Crystal & Space group & System & Theory & Remark & Result \\
\hline
BiBr$_{6}$KNa$_{2}$ & R3 & -0.8% biaxial strain in the (0001) plane & HSE06 & - & calculated min. direct gap 4.601 eV; total energy per atom referenced to zero strain 0.325 meV/atom; mean in-plane stress σ$_{∥}$ (positive = tensile) -0.190 GPa \\
HfLa$_{2}$O$_{7}$Zr & Cm & - & r2SCANh & - & calculated E$_{g}$ 5.38 eV \\
Ga$_{6}$SSe$_{5}$ & P3m1 & at 1.5 GPa & r2SCAN+D3(BJ) & - & volumetric strain -4.382 % \\
CHf$_{4}$N$_{3}$ & Pmmm & - & GGA-PBEsol & without LO-TO splitting & highest-frequency Γ mode without LO–TO splitting 618 cm⁻¹ \\